Crystal; Case; Functional; Remark; Relative energy with respect to the ferroelectric Pca2_1 phase [meV per formula unit]
antipolar orthorhombic (Pbca) HfO2 with Gd on 6.25% of the cation sites, Ti on 3.12% of the cation sites and compensating vacancies on 1.56% of the O sites; stress-free, one quasi-random Hf29Gd2TiO63 cell; r2SCAN+rVV10; not checked against measurements; -17.9
antipolar orthorhombic (Pbca) HfO2 with Al on 6.25% of the cation sites and compensating vacancies on 1.56% of the O sites, with the dopants filling adjacent cation planes in turn, normal to the polar phase's c axis; stress-free, Hf30Al2O63 cell; r2SCAN+rVV10; not checked against measurements; -6.2
(Gd, Ce)-codoped ZrO₂ in the antipolar Pbca structure (6.25% and 3.12% cation substitution, respectively, with compensating vacancies at 1.56% of O sites); stress-free, one quasi-random Zr29Gd2CeO63 cell; r2SCAN+rVV10; not checked against measurements; -5.3
ytterbium-doped HfO₂, monoclinic P21/c polymorph, 18.8% cation-site substitution, 4.69% of O sites vacant as compensation; stress-free, one quasi-random Hf26Yb6O61 cell; PBEsol; "not checked against measurements; the polar phase is strongly distorted; a more distorted form of the stress-free polar phase is lower"; -24.6
tetragonal (P42/nmc) Hf0.5Zr0.5O2 with Sn on 18.8% of the cation sites; stress-free, one quasi-random Hf13Zr13Sn6O64 cell; r2SCAN; the same calculation in r2SCAN+rVV10 missed its lab check; 38.0
ZrO₂ in the tetragonal P42/nmc structure with Nb replacing 12.5% of the cations and N replacing 6.25% of the anions; stress-free, one quasi-random Zr28Nb4O60N4 cell; r2SCAN+rVV10; this method missed its lab check; 22.9
tetragonal (P42/nmc) HfO2 with Al on 12.5% of the cation sites and compensating vacancies on 3.12% of the O sites; stress-free, one quasi-random Hf28Al4O62 cell; PBEsol; "the same calculation in r2SCAN+rVV10 missed its lab check; a more distorted form of the stress-free polar phase is lower; the tetragonal cell is distorted, and is tetragonal only on average"; -45.7
antipolar Pbca ZrO₂ doped with 6.25 cat.% Si that successively fills adjacent cation planes perpendicular to the b axis of the polar phase; stress-free, Zr30Si2O64 cell; HSE06 on r2SCAN+rVV10 geometries; not checked against measurements; 21.9
(La, Ce)-codoped ZrO₂ in the antipolar Pbca structure (12.5% and 6.25% cation substitution, respectively, with compensating vacancies at 3.12% of O sites); stress-free, one quasi-random Zr26La4Ce2O62 cell; r2SCAN+rVV10; "not checked against measurements; the polar phase is strongly distorted; the antipolar phase is strongly distorted"; 5.5
ytterbium-doped Hf₀.₅Zr₀.₅O₂, monoclinic P21/c polymorph, 6.25% cation-site substitution, 1.56% of O sites vacant as compensation; stress-free, one quasi-random Hf15Zr15Yb2O63 cell; r2SCAN; not checked against measurements; -47.4
(La,Si):ZrO₂, tetragonal P42/nmc, 12.5% La plus 6.25% Si cation-site substitution with compensating vacancies on 3.12% of O sites; stress-free, one quasi-random Zr26La4Si2O62 cell; r2SCAN+rVV10; "this method missed its lab check; the polar phase is strongly distorted; the tetragonal cell is distorted, and is tetragonal only on average"; -67.2
monoclinic (P21/c) HfO2 with Ta on 6.25% of the cation sites and N on 3.12% of the anion sites; stress-free, one quasi-random Hf30Ta2O62N2 cell; LDA; not checked against measurements; -58.9
P42/nmc tetragonal ZrO₂ containing 3.12% calcium and 3.12% molybdenum on the metal sites; stress-free, one quasi-random Zr30CaMoO64 cell; r2SCAN+rVV10; this method missed its lab check; 2.7
gadolinium-doped ZrO₂, monoclinic P21/c polymorph, 6.25% cation-site substitution, 1.56% of O sites vacant as compensation; stress-free, one quasi-random Zr30Gd2O63 cell; HSE06 on r2SCAN+rVV10 geometries; not checked against measurements; -52.3
Al-doped antipolar o-Hf₀.₅Zr₀.₅O₂ (Pbca), Al on 6.25% of cation sites, 1.56% compensating and 3.12% uncompensated V_O as fractions of O sites; stress-free, one quasi-random Hf15Zr15Al2O61 cell; HSE06 on r2SCAN+rVV10 geometries; not checked against measurements; 8.7
monoclinic (P21/c) Hf₀.₅Zr₀.₅O₂ with Y on 12.5% and Ge on 6.25% of cation sites and compensating vacancies on 3.12% of O sites; stress-free, one quasi-random Hf13Zr13Y4Ge2O62 cell; LDA; not checked against measurements; -18.1